Computed values

In-doped layered hexagonal GaN (33.3% of cation sites, layers held flat), in-plane cell vectors of the wurtzite phase's (0001) plane scaled by -1% biaxial strain, one special quasi-random Ga32In16N48 cell / r2SCAN+rVV10 (remark: not checked against measurements) / energy difference from the wurtzite film, E − E_film(wurtzite) 568.5 meV per formula unit
polar orthorhombic Hf0.5Zr0.5O2 (space group 29) with cation-site Gd at 6.25% and compensating O vacancies on 1.56% of the O sublattice, (001)-oriented film, ε = +1% (biaxial), one Hf15Zr15Gd2O63 special quasirandom structure, monodomain, x1 along the long cell axis, x3 along P referenced to fluorite / DFT (r2SCAN) (remark: not checked against measurements) / stiffness matrix element C11 293 GPa / stiffness matrix element C22 367 GPa / stiffness matrix element C33 361 GPa / stiffness matrix element C23 115 GPa / stiffness matrix element C13 87 GPa / stiffness matrix element C12 104 GPa
amorphous SiO2 with 4.1 OH per nm², reaction O-Si(nPr)(OMe)2* + H2O → O-Si(nPr)(OH)(OMe)* + MeOH (co-reactant's ligand exchange; following O-H* + Si(nPr)(OMe)3 → O-Si(nPr)(OMe)2* + MeOH; the grafted Si is bonded to one O of the surface), 1.45 nm² cell / HSE06-D3(BJ)//r2SCAN+rVV10 (remark: not checked against measurements; one patch of a glass that a learned potential made) / binding energy before reaction (negative if bound) -0.34 eV / reaction energy from separated reactants to separated products 0.14 eV / reaction energy ΔE, separated reactants → separated products, at the most favorable site found 0.10 eV / pre-desorption reaction energy, from separated reactants to adsorbed products -0.19 eV / energy of desorption of the gaseous product 0.33 eV
polar o-Hf0.5Zr0.5O2 with 6.25% of the cations replaced by Ce, (001) film with ε_xx = ε_yy = +1% in the film plane, one Hf15Zr15Ce2O64 SQS supercell, homogeneous reversal, former spacer layers carrying the polarization afterwards and former polar layers acting as spacers / DFT (r2SCAN) (remark: not checked against measurements) / energy offset of the reversed-polarization state from the starting state, without dopant migration -0.3 meV per formula unit / spontaneous polarization P_s (half the switched charge along c) 45.3 μC/cm²
Ge-substituted ZrO2 with the tetragonal P42/nmc structure and an Ge cation fraction of 6.25%, Zr30Ge2O64 SQS supercell, one configuration, matched to the polar phase's (001) plane at 0% biaxial strain, own lowest-energy orientation / DFT-PBEsol (remark: the same calculation in r2SCAN+rVV10 missed its lab check) / total energy relative to the ferroelectric orthorhombic (Pca2_1) film -6.1 meV per formula unit
H-terminated Si0.5Ge0.5(100)-(2×1) (one H per dimer atom), band of the rock of CH3 bonded to N (the 3rd highest in wavenumber of 3 such; 6 modes per cell) at the reacting site after the step Si-H* + Hf(NMe2)4 → Si-Hf(NMe2)3* + HNMe2, 1.2 nm² supercell / r2SCAN+rVV10 (remark: not checked against measurements; this method's intensities are noisy on Si and Ge, and weak ones by twofold or more; one random arrangement of the alloy; the product may have lower forms) / per-cell infrared absorption intensity for light polarized normal to the surface 2.4 km/mol
gas-phase dipolar dissociation e⁻ + AlF → Al⁺ + F⁻ + e⁻ / ωB97M-V//ωB97X-D3(BJ) (remark: not checked against measurements) / minimum energy thermochemically required for the reaction at 0 K 9.34 eV
polar orthorhombic HfO2 (space group 29) with cation-site Ba at 3.12% and compensating O vacancies on 1.56% of the O sublattice, Hf31BaO63 SQS supercell, one configuration, matched to the polar phase's (001) plane at -2% biaxial strain, own lowest-energy orientation / HSE06 on r2SCAN+rVV10 geometries (remark: not checked against measurements) / total energy relative to the ferroelectric orthorhombic (Pca2_1) film -33.5 meV per formula unit